DFT results

the Lu-V compound LuV2 (P6/mmm) was studied in SevenNet-l3i5 (machine-learned potential), where its volume per atom equals 18.4 A^3/atom.